## a free-standing (111) film of 5 cation layers cut from polar orthorhombic (Pca21) ZrO2, polar axis c, with 4 × (O replaced by 2 F) on each face per 46 Å² cell
LDA on r2SCAN+rVV10 geometries results
remark: not checked against measurements; includes the effect of the field from its faces' net charge
excess energy per surface area (mean of both faces, relative to the crystal and free HF and H2O at 0 K): -0.990 J/m²
energy relative to the bulk monoclinic (P21/c) phase and free HF and H2O at 0 K: -242.6 meV per cation
energy change from the bare film (per O replaced by 2 F, taking up HF and giving off H2O, negative if favorable): -1.802 eV

## slab model of the orthorhombic Pca21 HfO2 (111) surface (free-standing, 3 cation layers), c as the polar axis, lateral cell dimensions optimized, areas of the unrelaxed slab, no adsorbates
one-shot HSE06 on r2SCAN+rVV10 orbitals and geometries results
remark: not checked against measurements; includes the effect of the field from its faces' net charge
excess energy per surface area (mean of both faces, relative to the crystal): 1.226 J/m²
energy relative to the bulk monoclinic (P21/c) phase: 644.6 meV per cation

## slab model of the orthorhombic Pca21 Hf0.5Zr0.5O2 (001) surface (free-standing, 6 cation layers), polar axis c, Hf and Zr in alternate planes, at +1.5% biaxial strain, bare, faces named by its polarization as cut
r2SCAN+rVV10 results
remark: not checked against measurements; the film left that phase as it relaxed, and what it became depends on the search
excess energy per surface area (mean of both faces, relative to the equally strained crystal): 1.877 J/m²
energy relative to the bulk monoclinic (P21/c) phase without strain: 593.0 meV per cation
vacuum level at the polarization's positive face minus that at its negative face: 0.00 eV